Calculated properties

At the HSE06 level, the La_Zr–F_O complex in ordered Hf0.5Zr0.5O2 (space group Pc) (polar orthorhombic phase, Hf and Zr in alternate (001) planes, charge +1, spin 1/2, on the O site with 2 Hf and 1 Zr at a mean 2.11 Å, about C1 symmetry, nucleus: O with 1 O at 2.07 Å, 2 Hf at 2.20 to 2.33 Å and 2 Zr at 2.21 to 2.26 Å, 2.07 Å from the atom with the most spin) (remark: a lower, rearranged state exists) shows a net p spin on the atom (in its PAW sphere) of 0.346 electrons.

According to HSE06, the Ge_Al–F_O complex in sapphire (Al2O3) (charge -1, spin 1/2, about C1 symmetry, nucleus: Al with 6 O at 1.87 to 2.03 Å, 3.03 Å from the atom with the most spin) (remark: this charge is never the stable one; the isotropic part lacks core polarization) has a principal ²⁷Al hyperfine value (smallest in size) of 15.0 MHz, a principal ²⁷Al hyperfine value (middle in size) of 15.0 MHz and a principal ²⁷Al hyperfine value (largest in size) of 25.7 MHz.

According to rev-vdW-DF2//r2SCAN+rVV10, the etch step (*Ge)2GeF2 + HF(g) + HF(g) → (*Ge)GeF3 + *GeH + HF(g) (HF breaking the Ge-Ge back bond, with a second HF as the proton's relay; once the site has reacted with 1 HF) on hydrogen-passivated Ge(100)-2×1 surface with one hydrogen atom on each dimer atom (1.28 nm² surface cell) (remark: r2SCAN+rVV10 missed its lab check on barriers; a lower path may exist) has an activation barrier (from the adsorbed state) of 2.02 eV, a transition-state energy (relative to the separated reactants) of 1.15 eV and a reverse barrier (from the adsorbed products) of 1.42 eV.

At the rev-vdW-DF2 level, the reaction Ni(CH2CHCH2)(Cp)* → Ni(CH2CHCH)(Cp)* + H* on Si-terminated NiSi2(111) precovered with 5.2 I per nm² (surface cell area 1.15 nm²) (remark: this method missed its lab check on clean surfaces' barriers; the barrier may be too high, as the path starts above the reactants' lowest state; the barrier may be too low, as DFT didn't follow the whole path; it binds differently on the clean surface) shows an energy of the transition state less that on the clean surface, both relative to the gas of 0.28 eV.

At the r2SCAN+rVV10 level, a shorted capacitor of polar (Pca21) ZrO2 (001) between Ti-ended TiN(111) electrodes (8 cation planes thick, rock-salt TiN strained to fit the film, abrupt single-domain model, polarization counted from cubic fluorite, with 1/2 F added for each outermost cation at its top interface, polarized away from the top interface) (remark: not checked against measurements; a band edge is near the Fermi level in r2SCAN+rVV10, so carriers may spill into the film) shows an out-of-plane electric field in the film (negative if it opposes the polarization) of -2.9 MV/cm.

According to r2SCAN, a Ga atom (bonded to 4 O; 3.34 Å from the defect) at an O vacancy holding two H (charge +2; as one H on metal and a hydroxyl; the missing O was bonded to 3 Ga; nearest metals Ga at 1.8 Å, Ga at 1.8 Å, Ga at 2.5 Å, Ga at 3.3 Å and Ga at 3.4 Å) in amorphous Ga-Zn-O with Ga:Zn = 5:1 (remark: not checked against measurements; a learned potential made the glass; without the cell's charged background, about 0.2 eV higher per unit of positive charge; with the core hole its sign may differ) has an initial-state Ga 1s binding-energy shift (relative to its element's mean in the defect-free film) of 0.24 eV and an initial-state Ga 1s binding-energy shift (relative to the same atom without the defect) of 0.06 eV.

At the ωB97M-V/SMD//B3LYP-D4 level, the second transition state in the aqueous cleavage of the Si-Si bond of SiH3-SiH3 (a cluster model of silicon) by OH⁻ (1 further explicit water, etchant at 1 mol/L, associative path; at this point: Si-Si breaks) shows a Si-Si Wiberg bond order (bond to the leaving group) of 0.54, an intrinsic atomic orbital charge on the central Si of 0.80 e and an intrinsic atomic orbital charge on the leaving Si of -0.03 e.

According to harmonic transition-state theory on rev-vdW-DF2, MoOCl4* → MoOCl3* + Cl* on Mo(321) precovered with 5.4 Al/nm² (surface cell area 1.11 nm²) (remark: this method missed its lab check on clean surfaces' barriers; may be too fast, as any rise to the separated fragments isn't counted) has a log10 of the reaction probability per collision from the gas (300 °C) of 0.0.

At the HSE06 ΔSCF on r2SCAN+rVV10 geometries level, a surface Al atom (bonded to F and 3 N; 1.7 Å below the adsorbate-free surface's top heavy atom; one of 3 alike) beside intact adsorbed AlMe3 on AlN(0001), with three F for every four top Al atoms (coverage 1.00 per nm²) (remark: its lab check passed, but had no case like this; the slab has an unscreened polarization field; the slab's own field lowers the top's lines by roughly 0.55 eV against the substrate's; its calibration, in a metal, may not carry over; a bond of the surface opens) shows a core-level Al 2p3/2 binding energy (from the vacuum level of the adsorbate-free surface, calibrated to one measured line) of 79.75 eV.

At the optB88-vdW//rev-vdW-DF2 level, IrO(CH2CHCHCH2)* → Ir(CH2CHCHCH2)* + O* on Ir(100) (remark: the same calculation in rev-vdW-DF2 missed its lab check) shows an activation barrier from the adsorbed reactant of 0.64 eV.

According to r2SCAN on HSE06 geometries, the complex formed by a carbon vacancy defect and vanadium at the silicon position in 4H-SiC (space group P63mc) (4H polytype, charge 0, spin 1/2, on the hexagonal site of C and the hexagonal site of Si, about Cs symmetry, nucleus: C with 4 Si at 1.87 to 1.89 Å, 3.46 Å from the atom with the most spin, mean of 2 alike) has a net spin on the atom (in its Voronoi cell) of -0.016 electrons.

According to r2SCAN ΔSCF on r2SCAN+rVV10 geometries, a Ga atom (in C2H6GaO; bonded to O and C, and to 2 O of the surface) of the adsorbed product of the step O-GaEt2* + H2O → O-GaEt(OH)* + C2H6 (earlier: GaEt3 binds at O-H and loses Et as C2H6) on InGaZnO4 (amorphous, 6.9 surface OH per nm²) (adsorbed at a surface density of 0.86 × 10¹⁴ per cm²) (remark: its lab check passed, but had no case like this; one small patch, and a learned potential made the glass; the surface is metastable, as it has a lower form; the product may have lower forms) has a core-level Ga 2p3/2 binding-energy shift (relative to the substrate's own line) of 0.29 eV, an initial-state part of the Ga 2p3/2 shift (relative to the substrate's own line) of 0.04 eV and a final-state (screening) part of the Ga 2p3/2 shift (relative to the substrate's own line) of 0.25 eV.

At the rev-vdW-DF2 level, C2H5* → C2H4* + H* on θ-CuAl2(101) (Al/Cu-terminated) (remark: this method missed its lab check) shows an activation barrier from the adsorbed reactant of 1.35 eV.

At the r2SCAN on HSE06 geometries level, Lu on Hf's site next to interstitial Cu in monoclinic HfO2 (space group P21/c) (charge -1, spin 1/2, about C1 symmetry, nucleus: Cu with 4 O at 1.96 to 2.34 Å, 3 Hf at 2.59 to 2.74 Å and 1 Lu at 2.64 Å, part of the defect and with the most spin) (remark: not checked against measurements; this charge is never the stable one) shows a quadrupole coupling eQVzz/h of ⁶³Cu of -39.2 MHz.

At the ωB97M-V/SMD//B3LYP-D4 level, the aqueous cleavage of the Si-Sb bond of SiH2(OH)-SbH2 (a cluster model of antimony-doped silicon) by HF2⁻ with NH4⁺ (3 further explicit waters, etchant at 1 mol/L, its parts already together, associative path) (remark: this method missed its lab check) shows a gas-phase electronic part of the Gibbs energy barrier at 25 °C of -27.7 kJ/mol, a continuum solvation part of the Gibbs energy barrier at 25 °C of 14.6 kJ/mol, a zero-point part of the Gibbs energy barrier at 25 °C of 9.2 kJ/mol, a thermal enthalpy part of the Gibbs energy barrier at 25 °C of -1.5 kJ/mol and an entropic (-TΔS) part of the Gibbs energy barrier at 25 °C of 54.1 kJ/mol.

At the HISS level, self-trapped holes (a peroxide at charge +2) in amorphous Ga-Zn oxide (Ga:Zn = 1:5) (Fermi level at the conduction band minimum, against the perfect film) (remark: a learned potential made the glass; not checked against measurements, and a related check on crystals missed) shows a standard deviation over sites at the top of the valence band of the formation energy (charge +2) of 0.48 eV.

At the RPBE//r2SCAN+rVV10 level, the reaction La* + 3 HCl(g) + PMe3(g) → La vacancy holding 3 H + LaCl3(PMe3)(g) at a top La atom (originally bonded to 6 O) on pristine hexagonal La2O3(0001) (1.20 nm² surface cell) (remark: not checked against measurements) shows an overall reaction energy per atom removed of -2.53 eV.

According to HSE06-D3(BJ)//r2SCAN+rVV10 with a CCSD(T) cluster correction, the reaction O-Al(OMe)2* + H2O → O-Al(OH)(OMe)* + MeOH (co-reactant's ligand exchange; following O-H* + Al(OMe)3 → O-Al(OMe)2* + MeOH; the grafted Al is bonded to one O and one OH of the surface) on α-cristobalite SiO2(101) slab with 4.9 single Si–OH groups per square nanometer of surface (1.63 nm² supercell) (remark: not checked against measurements) has an adsorption energy before reaction (negative if bound) of -0.90 eV, a reaction energy (from the separated reactants to the separated products) of 1.14 eV, a reaction energy (from the separated reactants to the adsorbed products, before desorption) of -0.69 eV and a desorption energy of the gaseous product of 1.82 eV.

At the ωB97M-V/SMD//B3LYP-D4 level, the aqueous cleavage of the Si-O bond of SiF3-OAl(OH)3⁻ (a cluster model of a silicate of Al) by HF with H3O⁺ (explicit solvation by 3 extra waters, 1 molar etchant in preassociated form, associative channel) (remark: this method missed its lab check; includes the metal's uptake of water; the metal may hold too few waters; forms with a further bridge, which can be much lower, were left out) shows a Gibbs energy of the third intermediate relative to the separated reactants (adduct, 25 °C) of -50.6 kJ/mol, a Gibbs energy of the fourth intermediate relative to the separated reactants (adduct, 25 °C) of -70.0 kJ/mol, a Gibbs energy of the fifth transition state relative to the separated reactants (Si-O breaks, 25 °C) of -28.4 kJ/mol and a Gibbs energy of the product complex relative to the separated reactants (25 °C) of -31.9 kJ/mol.

According to LAK on r2SCAN geometries, an O atom (bonded to 3 In and 1 Zn; 3.68 Å from the defect) at interstitial H (charge +1; as a hydroxyl; nearest metals In at 2.8 Å, Zn at 2.8 Å, In at 2.9 Å, Ga at 3.4 Å and In at 3.7 Å) in amorphous indium gallium zinc oxide with an atomic ratio of In:Ga:Zn = 10:1:1 (remark: such values missed their lab check; a learned potential made the glass; includes a lasting rearrangement of the glass) has a quadrupole coupling C_Q of ¹⁷O of 1.44 MHz.

According to rev-vdW-DF2, the band of the symmetric Hf-C stretch of CH bonded to two C and Hf (one mode per cell) at the reacting site after the step HfCp(NMe2)3 → Hf(C5H5)(NMe2)2* + NMe2* on unpassivated Si(100) reconstructed into asymmetric dimers with p(2×2) periodicity (cell area 1.2 nm²) (remark: the product may have lower forms) has a mean length of the stretching bonds of 2.458 Å.

At the r2SCAN with half a core hole level, an O atom (neighbours Zn at 1.97 Å (which has 4 O), Zn at 2.10 Å (5 O), In at 2.10 Å (6 O), In at 2.15 Å (5 O)) in amorphous indium gallium zinc oxide with an atomic ratio of In:Ga:Zn = 5:1:3 (quenched, defect-free, sample ID 6, 1 eV broadening applied, energy calibrant: measured ZnO peak) (remark: such values missed their lab check; a learned potential made the glass) shows an onset of the O K-edge absorption (where the cross-section reaches 0.25 Mb) of 531.51 eV, a centroid of the O K-edge absorption (over 528 to 548 eV) of 538.86 eV, a peak energy of the O K-edge absorption (1st of 3 peaks) of 534.2 eV, a peak energy of the O K-edge absorption (2nd of 3 peaks) of 537.3 eV and a peak energy of the O K-edge absorption (3rd of 3 peaks) of 541.4 eV.

According to HSE06 on r2SCAN geometries, an O atom (bonded to 1 In and 3 Zn; 3.04 Å from the defect) at interstitial H (charge +1; as a hydroxyl; nearest metals Zn at 2.2 Å, In at 2.5 Å, In at 2.7 Å, Zn at 2.8 Å and Zn at 2.9 Å) in amorphous In-Zn-O with In:Zn = 1:2 (remark: such values missed their lab check; a learned potential made the glass) has a quadrupole coupling C_Q of ¹⁷O of -2.42 MHz.

According to RPBE//r2SCAN+rVV10, the reaction Ga(C2H5)2* → GaC2H5* + H* + C2H4(g) (β-hydride elimination; the group's β H atom goes to a surface As atom that is two bonds from its site) at a threefold atom at the trench's edge and the dimer atom that it bears (Ga-H and As-Ga(C2H5)2) on GaAs (001) (beta2(2x4) reconstruction, otherwise clean) (2.55 nm² surface cell) (remark: not checked against measurements) has a desorption energy of the gaseous product of 0.06 eV.